First-principles data

rVV10 run on GeSb₂Se₂Te₂ (Cm), point defect I_Te (next to 3 Ge and 3 Sb), on 1 of 12 sublattice sites finished: substitutional energy = -0.17 eV
MACE-MPA-0 (machine-learned potential) run on TaIrSi (Pnma), point defect Sc_Ta, on 1 of 8 sublattice sites finished: substitutional energy = -1.15 eV
r2SCAN+rVV10 run on MnTe₂ (Cmcm), point defect Al_Mn, on 1 of 8 sublattice sites (remark: doubtful: it includes the strain energy of another functional's geometry) finished: substitutional energy = 0.71 eV
MACE-MPA-0 (machine-learned potential) run on cubic perovskite CsCdF3 (Pm-3m), Al substituting for Cd, 1 in 7 finished: substitutional energy = -4.37 eV
DFT (LDA) run on K₂ScTlI₆ (R3), point defect Se_I (site 2 of 2), on 1 of 24 sublattice sites (remark: doubtful: it includes the strain energy of another functional's geometry) finished: substitutional energy = 2.14 eV
DFT-r2SCAN run on HgZn3S4 (Pm), P substituting for S (site 3 of 4), 1 in 16 finished: substitutional energy = 2.57 eV
DFT-HSE06 run on TaFeGe (P63mc), Nb substituting for Ta, 1 in 12 (remark: doubtful: it includes the strain energy of another functional's geometry) finished: substitutional energy = -0.28 eV
PET-OMat-S (machine-learned potential) run on CaSeO3 (P21/c), In substituting for Se, 1 in 8 finished: substitutional energy = 1.25 eV
PET-OMat-S (machine-learned potential) run on Co₅Pt₇ (Cm), point defect Fe_Co (site 4 of 5), on 1 of 15 sublattice sites finished: substitutional energy = -0.26 eV
DFT-HSE06 run on ZnTiN₂ (Pna2₁), vanadium-for-titanium substitution, on 1 of 8 sublattice sites (remark: doubtful: it includes the strain energy of another functional's geometry) finished: substitutional energy = 1.49 eV
MACE-MPA-0 (machine-learned potential) run on thortveitite-type In2Ge2O7 (C2/m), Nb substituting for In, 1 in 6 finished: substitutional energy = -2.01 eV
rev-vdW-DF2 run on Sr₂Rh₃Sn (R3̄m), point defect Bi_Sn, on 1 of 4 sublattice sites (remark: doubtful: it includes the strain energy of another functional's geometry) finished: substitutional energy = 0.60 eV
WC run on CsCu₃S₂ (P3̄m1), point defect As_S, on 1 of 12 sublattice sites (remark: doubtful: it includes the strain energy of another functional's geometry) finished: substitutional energy = 2.50 eV
DFT-HSE06 run on CoPtGe₂ (P2₁/m), point defect Ru_Co, on 1 of 8 sublattice sites finished: substitutional energy = -0.66 eV
DFT-HSE06 run on wolframite-type InVO₄, point defect Sc_V, on 1 of 4 sublattice sites finished: substitutional energy = 1.50 eV
DFT-PBEsol run on delafossite YCuO2 (R-3m), Mn substituting for Cu, 1 in 7 finished: substitutional energy = 0.20 eV